Calculated properties

* amorphous Si3N4 with 4.3 NH2 and 4.3 NH per nm², MoCl5 adsorbed, 1.16 nm² cell: r2SCAN+rVV10 (remark: includes a surface proton's move; one patch of a glass that a learned potential made; the slab has a lower form) shortest distance from the molecule's Mo to the surface's N 1.88 Å, shortest distance from the molecule's Cl to the surface's H 2.08 Å, maximum Mo-Cl bond strain in the molecule on adsorption 10 %, Bader charge of the adsorbate -0.68 e